First-principles data

According to DFT (PBEsol), CdSnSeTe (space group R3m, #160) has a mean Fermi velocity of 4.640 10⁵ m/s.